DFT results

BaF5Sc [No. 15], conduction electrons / r2SCAN with spin–orbit coupling (remark: The electrons are so heavy that they may hop rather than move in bands, which the calculation assumes) / Seebeck coefficient at 300 K and a carrier concentration of 1e+18 cm⁻³: -788 μV/K / Seebeck coefficient at 300 K and a carrier concentration of 1e+19 cm⁻³: -590 μV/K / Seebeck coefficient at 300 K and a carrier concentration of 1e+20 cm⁻³: -392 μV/K / Seebeck coefficient at 300 K and a carrier concentration of 1e+21 cm⁻³: -196 μV/K
BiSbTe3 [No. 160] / HSE06 with spin–orbit coupling / σ/τ at zero doping and T = 300 K: 0.48 ×10¹⁸ per Ω m s / σ/τ at zero doping and T = 600 K: 2.8 ×10¹⁸ per Ω m s / σ/τ at zero doping and T = 900 K: 6.4 ×10¹⁸ per Ω m s
Ca5Mo2N7 [No. 2] / r2SCAN with spin–orbit coupling (remark: The undoped crystal's own electrons and holes change the coefficient by 10 μV/K or more up to 10¹⁸ per cm³ at 900 K, and the second set's often at heavier doping and lower temperature too. Those values hang on the gap, and on giving electrons and holes the same relaxation time. r2SCAN usually makes a gap too narrow. HSE06 gives these bands a gap of 2.20 eV; The holes are so heavy that they may hop rather than move in bands, which the calculation assumes) / intrinsic Seebeck coefficient at 900 K with DOS scattering: -445 μV/K
titanium trisulfide [No. 63] / r2SCAN and r2SCAN+rVV10 / optical permittivity ε_opt: 9.56 / lattice contribution to the permittivity ε_latt: 3.73 / optical index n: 3.09 / optical anisotropy Δn: 1.036 / reflectivity below the band gap: 0.261 / electronic polarizability: 13.3 Å³ per formula unit
V3MoS8 [Cm], at 300 K / r2SCAN+rVV10 (remark: metallic, and in good metals electrons carry most of the heat; the lattice part leaves out scattering by electrons, so may be too high) / phononic part of the thermal conductivity: 34 W/mK / phonon thermal conductivity of the isotopically pure crystal: 36 W/mK / κ_lat (grain size 100 nm): 18 W/mK / thermal diffusivity of the lattice: 17 mm²/s / constant-volume volumetric heat capacity ρc_v: 2.01 MJ/(m³ K) / specific-heat-weighted anharmonic phonon linewidth in percent of frequency: 0.46
GeO4Sn [No. 65] / DFT-r2SCAN / electron Fröhlich coupling constant: 1.04 / electron polaron stabilization energy: 81 meV / m*_pol (electron): 0.27 m_0 / Fröhlich electron-phonon coupling parameter for holes: 2.62 / E_b (hole polaron): 210 meV / m_pol (holes): 2.5 m_0
aluminium sulphide [No. 141], holes / r2SCAN with spin–orbit coupling / largest ratio of power factor to scattering time at 300 K: 15 ×10¹⁰ W/(m K² s) / largest ratio of power factor to scattering time at 600 K: 21 ×10¹⁰ W/(m K² s) / largest ratio of power factor to scattering time at 900 K: 23 ×10¹⁰ W/(m K² s)
CaNbO7Si2 [No. 5], at 300 K / DFT-r2SCAN / ω at 50% κ_ph accumulation (100 nm grains): 110 cm⁻¹ / ω at 90% κ_ph accumulation (100 nm grains): 365 cm⁻¹